V3W5 (space group #123) by DFT (PBEsol) => bulk resistivity at room temperature 5 μΩ·cm
Ti3ZnO (space group #63) by DFT (PBEsol) => bulk resistivity at room temperature 48 μΩ·cm
TiNbB4 (space group #71) by DFT (PBEsol) => bulk resistivity at room temperature 5 μΩ·cm
Ru2B3 (space group P63/mmc) by DFT (r2SCAN) => bulk resistivity at room temperature 5 μΩ·cm
ZrNb2C3 (space group #71) by DFT (r2SCAN) => bulk resistivity at room temperature 25 μΩ·cm